formula	case	functional	remark	thickness-mode electromechanical coupling coefficient kt² [%]
wurtzite GaN with Gd on 8.33% of the cation sites	(0001) film at -2% biaxial strain, one quasi-random Ga44Gd4N48 cell	DFT (LDA)	not checked against measurements	1.4
wurtzite GaN with La on 16.7% of the cation sites	(0001) film at -3% biaxial strain, one quasi-random Ga40La8N48 cell	DFT (LDA)	not checked against measurements	0.8
wurtzite GaN alloyed with Dy at 8.33% of the cation sites	σ = 0, single SQS configuration, Ga44Dy4N48	DFT-r2SCAN	not checked against measurements	2.9
wurtzite AlN with Sc on 41.7% of the cation sites, with the dopants filling whole columns along c	stress-free, Al28Sc20N48 cell	DFT-PBEsol	the same calculation in r2SCAN+rVV10 missed its lab check	32.4
AlN in the B4 (wurtzite) structure	σ = 0	DFT-r2SCAN	the same calculation in r2SCAN+rVV10 missed its lab check	6.4
wurtzite Al0.75Sc0.25N with B on 8.33% of the cation sites	(0001) film at -3% biaxial strain, one quasi-random Al32Sc12B4N48 cell	r2SCAN+rVV10	this method missed its lab check	6.6
wurtzite AlN with Li on 4.17% of the cation sites and Ti on 8.33% of the cation sites	stress-free, one quasi-random Al42Ti4Li2N48 cell	DFT-r2SCAN	the same calculation in r2SCAN+rVV10 missed its lab check	7.6
wurtzite GaN alloyed with In at 50% of the cation sites	σ = 0, single SQS configuration, Ga24In24N48	DFT-PBEsol	not checked against measurements; the gap is narrow, which makes responses unsure	2.8
wurtzite AlN with B on 12.5% of the cation sites	stress-free, one quasi-random Al42B6N48 cell	DFT-HSE06	the same calculation in r2SCAN+rVV10 missed its lab check	5.0
wurtzite Al0.75Sc0.25N alloyed with Lu at 4.17% of the cation sites	σ = 0, single SQS configuration, Al34Sc12Lu2N48	r2SCAN+rVV10	this method missed its lab check	16.4
ZnO (wurtzite), Al content 12.5% of cation sites, compensating cation vacancies 6.25% of cation sites	σ = 0, single SQS configuration, Zn39Al6O48	DFT-PBEsol	not checked against measurements	8.4
wurtzite AlN co-doped with Zn (8.33% of cation sites) and Ge (8.33% of cation sites)	σ = 0, single SQS configuration, Al40Zn4Ge4N48	DFT-HSE06	the same calculation in r2SCAN+rVV10 missed its lab check	5.8
wurtzite AlN co-doped with Sr (8.33% of cation sites) and Hf (8.33% of cation sites)	σ = 0, single SQS configuration, Al40Sr4Hf4N48	DFT-PBEsol	the same calculation in r2SCAN+rVV10 missed its lab check	7.9
wurtzite AlN alloyed with In at 16.7% of the cation sites	(0001) film, εxx = εyy = 0%, single SQS cell (Al40In8N48)	DFT-r2SCAN	the same calculation in r2SCAN+rVV10 missed its lab check	5.3
wurtzite AlN co-doped with Mg (16.7% of cation sites) and Hf (16.7% of cation sites)	σ = 0, single SQS configuration, Al32Mg8Hf8N48	DFT-HSE06	the same calculation in r2SCAN+rVV10 missed its lab check	19.1
oxygen-doped wurtzite Al0.75Sc0.25N (6.25% of the anion sites) with 2.08% compensating cation vacancies	(0001) film, εxx = εyy = -1%, single SQS cell (Al35Sc12N45O3)	DFT (LDA)	the same calculation in r2SCAN+rVV10 missed its lab check	12.8
wurtzite Al0.75Sc0.25N alloyed with La at 16.7% of the cation sites	(0001) film, εxx = εyy = -1%, single SQS cell (Al28Sc12La8N48)	r2SCAN+rVV10	this method missed its lab check	8.4
wurtzite Al0.67Sc0.33N co-doped with Zn (4.17% of cation sites) and Si (4.17% of cation sites)	σ = 0, single SQS configuration, Al28Sc16Si2Zn2N48	DFT-r2SCAN	the same calculation in r2SCAN+rVV10 missed its lab check	18.4
wurtzite GaN alloyed with Y at 25% of the cation sites	σ = 0, single SQS configuration, Ga36Y12N48	DFT-PBEsol	not checked against measurements	8.6
ZnO (wurtzite), Si content 2.08% of cation sites, compensating cation vacancies 2.08% of cation sites	σ = 0, single SQS configuration, Zn46SiO48	r2SCAN+rVV10	not checked against measurements	8.5
wurtzite AlN co-doped with Ca (16.7% of cation sites) and Si (16.7% of cation sites)	(0001) film, εxx = εyy = -3%, single SQS cell (Al32Ca8Si8N48)	DFT-r2SCAN	the same calculation in r2SCAN+rVV10 missed its lab check; functionals disagree widely	0.1
wurtzite Al0.75Sc0.25N alloyed with Ga at 8.33% of the cation sites	(0001) film, εxx = εyy = 0%, single SQS cell (Al32Sc12Ga4N48)	DFT (LDA)	the same calculation in r2SCAN+rVV10 missed its lab check	17.1
wurtzite GaN co-doped with Ca (8.33% of cation sites) and Si (8.33% of cation sites)	σ = 0, single SQS configuration, Ga40Ca4Si4N48	DFT-PBEsol	not checked against measurements	1.8
wurtzite AlN co-doped with Mg (25% of cation sites) and Sn (25% of cation sites)	σ = 0, single SQS configuration, Al24Mg12Sn12N48	r2SCAN+rVV10	this method missed its lab check	8.8
wurtzite GaN alloyed with Sc at 41.7% of the cation sites	(0001) film, εxx = εyy = +3%, single SQS cell (Ga28Sc20N48)	DFT (LDA)	not checked against measurements	37.3
wurtzite AlN co-doped with Zn (16.7% of cation sites) and Zr (16.7% of cation sites)	σ = 0, single SQS configuration, Al32Zn8Zr8N48	DFT (LDA)	the same calculation in r2SCAN+rVV10 missed its lab check	14.2
wurtzite GaN alloyed with Sb at 16.7% of the cation sites	σ = 0, single SQS configuration, Ga40Sb8N48	DFT-r2SCAN	not checked against measurements; the gap is narrow, which makes responses unsure	0.0
wurtzite AlN alloyed with La at 33.3% of the cation sites	σ = 0, single SQS configuration, Al32La16N48	DFT-PBEsol	the same calculation in r2SCAN+rVV10 missed its lab check	4.3
wurtzite AlN co-doped with Mg (8.33% of cation sites) and Si (8.33% of cation sites)	(0001) film, εxx = εyy = 0%, single SQS cell (Al40Mg4Si4N48)	r2SCAN+rVV10	this method missed its lab check	6.9
wurtzite AlN co-doped with Ca (8.33% of cation sites) and Si (8.33% of cation sites)	(0001) film, εxx = εyy = 0%, single SQS cell (Al40Ca4Si4N48)	r2SCAN+rVV10	this method missed its lab check	7.3
Zn0.67Mg0.33O (wurtzite, [V_O] = 6.25% of O sites, uncompensated)	σ = 0, single SQS configuration, Zn32Mg16O45	DFT-HSE06	not checked against measurements	8.7
wurtzite AlN alloyed with Er at 8.33% of the cation sites	σ = 0, single SQS configuration, Al44Er4N48	r2SCAN+rVV10	this method missed its lab check	8.8